Computed values

formula	space group	case	theory	mean distance to the closest neighbouring atom [Å]	smallest first-neighbour distance of oxygen [Å]	maximum first-shell bond length around oxygen [Å]
SnO	Pmn21	+0.75% shear strain between [100] and [010]	r2SCAN+rVV10	2.117	2.117	2.127